Measurements on unstrained Ta3Sn (A15, Pm-3n) find a band gap of 0 eV (a metal, no gap). According to HSE06, A15 Ta3Sn (-1.5% axial strain along [111] at fixed cross-section) has a theoretical band-gap energy of 0.00 eV. At the HSE06 level, Cu3AlNi2O6 (space group C2/m) (remark: doubtful: this method may have relaxed the cell to another structure than the given one) shows a theoretical band-gap energy of 0.71 eV. According to r2SCAN, InAlO3 (space group R3m, No. 160) (+1.5% axial strain in the [11-20] direction) has a mean atomic volume of 10.9 Å3/atom. At the r2SCAN level, BaCuAg (space group Amm2) shows a near-Fermi-level density of states (DOS, window half-width ≈ 0.4 eV) of 0.430 states/eV per atom, a highest Gamma-point phonon wavenumber of the calculated cell of 145.2 cm^-1 and a BaAg2–BaCu2 mixing energy (P6/mmm endmembers as reference) of 16.81 meV/atom. At the WC level, HfTiTaN3 (space group I4mm) shows a near-Fermi-level density of states (DOS, window half-width ≈ 0.2 eV) of 0.349 states/eV per atom. According to OFR2, ZrCo2Si2 (space group I4/mmm) has a near-Fermi-level density of states (DOS, window half-width ≈ 0.2 eV) of 0.489 states/eV per atom. At the HSE06 level, Mg2PbSiSb4 (space group I-4, No. 82) shows a mean atomic volume of 33.0 Å3/atom. According to HSE06, HgZn4Te4S (space group I-4, No. 82) (remark: doubtful: it includes the strain energy of another functional's geometry) has a HgZn4S5–HgZn4Te5 mixing energy (I-4 endmembers as reference) of 14.27 meV/atom. At the PET-OMAD-S (machine-learned potential) level, LaSi4Ge (space group Cm) shows an arithmetic mean of the Voigt and Reuss shear moduli of 50.96 GPa, an E_VRH of 127.8 GPa, a highest Gamma-point phonon wavenumber of the calculated cell of 388.1 cm^-1, a LaGe5–LaSi5 mixing energy (Immm endmembers as reference) of 8.418 meV/atom, a ν_H of 0.254 and a longitudinal sound velocity v_l (polycrystalline) of 5.612 km/s. According to PBEsol, Nb4CN2 (space group I-4m2, No. 119) has a lowest ω_opt(Γ) (< 0 if imaginary) of 149.9 cm^-1, a phonon-induced electrical resistivity parallel to the basal plane at 300 K of 35.82 μΩ-cm, an e-ph resistivity at 300 K (I ∥ c) of 41.09 μΩ-cm, an electron-phonon coupling strength λ of 0.714 and a mean free path l_e of conduction electrons at 300 K of 3.181 nm. According to MS-PBEl, LaRu2SiAs (space group I4mm, No. 107) (pressurized to 4 GPa) has a mean atomic volume of 17.5 Å3/atom. According to PBEsol, In4Sb3N (space group P-43m, No. 215) has an E_form of 0.14 eV/atom. According to optB86b-vdW, AgAl2B6 (space group P6/mmm, No. 191) has a mean atomic volume of 9.2 Å3/atom. According to r2SCAN, calcium bismuthide (space group P-3m1, No. 164) (remark: doubtful: it relaxed to a cell whose proportions differ from the given one's by over 8%; without LO-TO splitting) has an ω_max(Γ) of 184 cm^-1. According to HSEsol, InBi (space group P4/nmm) (+2.25% shear strain between [100] and [001]) has a lowest ω_opt(Γ) (< 0 if imaginary) of 42.84 cm^-1. At the PBEsol level, Pb4MgS3Se2 (space group I4mm) (on the lattice of Pb4CdS3Se2) shows a theoretical minimum vertical band gap of 0.539 eV.